hydroxylated wurtzite ZnO(0001), with 5.6 bridging OH per nm², O atom (in CH3O; bonded to C, and to 3 Zn of the surface) of the adsorbed product of the step OH* + MeOH → OMe* + H2O, coverage 0.92 per nm²
functional: r²SCAN ΔSCF on r²SCAN+rVV10 geometries
remark: the slab has an unscreened polarization field; the product may have lower forms
final-state component of the O 1s CLS (referenced to the substrate line): 0.76 eV